First-principles data

GeSSe in P3m1 ([11$\bar{2}$0] axis strained uniaxially by +2%) was studied in r²SCAN+rVV10, where its N(E) within ~0.2 eV of E$_F$ equals 0.158 states/eV per atom.